Computed values

ωB97M-V/SMD//B3LYP-D4 run on third transition state in the aqueous cleavage of the Zr-O bond of ZrF3-OSi(OH)3 (a cluster model of a silicate of Zr) by HF with H3O⁺, 3 further explicit waters, etchant at 1 mol/L, its parts already together, a path on which the metal first binds the new group; at this point: H transfer finished: Zr-O Wiberg bond order (bond to the leaving group) = 0.40, IAO charge on the central Zr atom = 1.92 e, leaving-oxygen IAO charge = -0.94 e
ωB97M-V/SMD//B3LYP-D4 run on second intermediate in the aqueous cleavage of the Zr-O bond of Zr(OH)3-OZr(OH)3 (a cluster model of ZrO2) by oxalic acid, 3 further explicit waters, etchant at 1 mol/L, a path on which the metal first binds the new group; at this point: with the bond whole and a new group other than water on the metal finished: Zr-O Wiberg bond order (bond to the leaving group) = 0.54, IAO charge on the central Zr atom = 1.77 e, leaving-oxygen IAO charge = -0.81 e
ωB97M-V/SMD//B3LYP-D4 run on the first transition state in the aqueous cleavage of the Zr-O bond of Zr(OH)3-OZr(OH)3 (a cluster model of ZrO2) by F⁻, 3 further explicit waters, etchant at 1 mol/L, a path on which the metal first binds the new group; at this point: Zr-F forms finished: Zr-O Wiberg bond order (bond to the leaving group) = 0.43, Wiberg index of the developing Zr···F bond = 0.09
ωB97M-V/SMD//B3LYP-D4 run on second intermediate of Zr-O bond breaking in the aqueous etching of ZrO2 by HF (modeled with the Zr(OH)F2-OZr(OH)3 cluster), 3 further explicit waters, etchant at 1 mol/L, a path on which the metal first binds the new group; at this point: with the bond whole and a new group other than water on the metal finished: Zr-O Wiberg bond order (bond to the leaving group) = 0.47, IAO charge on the central Zr atom = 1.86 e, leaving-oxygen IAO charge = -0.83 e
ωB97M-V/SMD//B3LYP-D4 run on the first intermediate in the aqueous cleavage of the Zr-O bond of Zr(OH)3-OZr(OH)3 (a cluster model of ZrO2) by H2PO4⁻, 3 further explicit waters, etchant at 1 mol/L, a path on which the metal first binds the new group; at this point: with the bond whole and a new group other than water on the metal finished: Zr-O Wiberg bond order (bond to the leaving group) = 0.46